Calculated properties

When NiVAs2 (space group Pmn21, orthorhombic) (+0.8% [100] uniaxial strain) is calculated with PBEsol, the volume is 14.4 Å³/atom.
When SnBi2S2Te2 (space group I-4m2, tetragonal) is calculated with PBE, the volume is 30.4 Å³/atom.